Compound  Case  Method  Remark  Log10 of the equilibrium fractional coverage by the intact molecule, ignoring reactions (250 °C)
bare TiN(100) surface  Mo(CO)6 adsorbed on a full inhibitor layer of 3-hexyne (bound by hexyne → C6H9* + ½ H2; 2.8 per nm²), less one molecule per cell,, in-plane cell area 1.78 nm², pressure of the gas 10 Pa  transition-state theory on optB88-vdW//r2SCAN+rVV10  not checked against measurements; with estimated vibrations  -6.6
W(110), with half a layer of O in threefold hollows (2×1)  RuO4 adsorbed, 1.13 nm² cell, gas at 10 Pa  transition-state theory on r2SCAN+rVV10  not checked against measurements; a bond of the adsorbed molecule is much longer than in the gas; includes a rearrangement of the surface  0.0
amorphous HfO2 with 6.7 OH/nm²  dimethylbis(methylcyclopentadienyl)hafnium adsorbed on a full inhibitor layer of acetylacetone (enol) (bound by Hacac + OH* → C5H7O2* + H2O; 3.3 per nm²), less one molecule per cell,, in-plane cell area 1.19 nm², pressure of the gas 10 Pa  transition-state theory on HSE06-D3(BJ)//r2SCAN+rVV10  not checked against measurements; one patch of a glass that a learned potential made; with estimated vibrations  -7.7
bare Cu(111) surface  bis(ethylcyclopentadienyl)ruthenium adsorbed on a full inhibitor layer of butanoic acid (bound by nPrCOOH → C4H7O2* + ½ H2; 6.1 per nm²), less one molecule per cell,, in-plane cell area 1.48 nm², pressure of the gas 10 Pa  transition-state theory on optB88-vdW//r2SCAN+rVV10  not checked against measurements; the inhibitors move aside, over an unknown barrier; with estimated vibrations  -8.0
bare Ru(0001) surface  HfCl4 adsorbed on a full inhibitor layer of 1-hexene (bound by BuCHCH2 → C6H11* + ½ H2; 4.4 per nm²), in-plane cell area 1.57 nm², pressure of the gas 10 Pa  transition-state theory on optB88-vdW//r2SCAN+rVV10  not checked against measurements; with estimated vibrations  -6.9
amorphous SiO2 with 4.1 OH per nm²  tricarbonyl(trimethylenemethane)ruthenium adsorbed on a full inhibitor layer of (dimethylamino)dimethyl(3,3,3-trifluoropropyl)silane (bound by SiMe2(C2H4CF3)(NMe2) + H* → SiC5H10F3* + C2H7N; 2.1 per nm²), less one molecule per cell,, 1.45 nm² cell, gas at 10 Pa  transition-state theory on rev-vdW-DF2//r2SCAN+rVV10  not checked against measurements; one patch of a glass that a learned potential made; the slab has a lower form; with estimated vibrations  -8.7